crystal, symmetry, case, functional, result, experiment
AgInP₂Se₆, P3̄1c, "Au at the Ag position, substitution level 1/4", r²SCAN+D3(BJ), lattice parameter along the a axis 6.486 Å; lattice parameter c 13.41 Å; relative change in volume per atom 0.237 %, -
1T-VSe₂, P3̄m1, -, r²SCAN+D3(BJ), lattice parameter along the a axis 3.401 Å; lattice parameter c 6.078 Å, "a = 3.35, c = 6.12 Å (1T)"
Ti3GaN, P4/mbm, -, r2SCAN, lattice parameter along the a axis 5.650 Å; lattice parameter c 4.280 Å; crystallographic density Dx 5.527 g/cm³; nearest-neighbor distance averaged over all atoms 2.185 Å; shortest nearest-neighbor distance 2.031 Å, -
In₅GaAs₄Sb₂, Pmm2, "Sn at the In position (site 1 of 5), substitution level 1/10", r2SCAN, lattice parameter along the a axis 4.409 Å; b-axis lattice constant 4.402 Å; lattice parameter c 18.54 Å; average bond length at the dopant site (4 nearest neighbors) 2.691 Å; relative change in volume per atom 1.181 %, -
BiBr, P1̄, "Ge at the Bi position (site 3 of 4), substitution level 1/16", r²SCAN+D3(BJ), lattice parameter along the a axis 4.238 Å; b-axis lattice constant 7.076 Å; lattice parameter c 19.57 Å; average bond length at the dopant site (3 nearest neighbors) 2.758 Å; relative change in volume per atom -0.447 %, -
GeAs₂Te₄, R3̄m, "vanadium at the Te position (3-fold site), substitution level 1/16", r²SCAN+rVV10, lattice parameter along the a axis 4.066 Å; lattice parameter c 39.13 Å; average bond length at the dopant site (3 nearest neighbors) 2.681 Å; relative change in volume per atom -4.173 %, -
La₃RhAg₂In₃, P31m, "Sn at the In position, substitution level 1/9", r2SCAN, lattice parameter along the a axis 7.664 Å; lattice parameter c 4.456 Å; average bond length at the dopant site (12 nearest neighbors) 3.238 Å; relative change in volume per atom -0.067 %, -
Fe2AlB2, P4/mbm, -, PBEsol, lattice parameter along the a axis 5.553 Å; lattice parameter c 2.811 Å; crystallographic density Dx 6.141 g/cm³; nearest-neighbor distance averaged over all atoms 2.013 Å; shortest nearest-neighbor distance 1.773 Å, -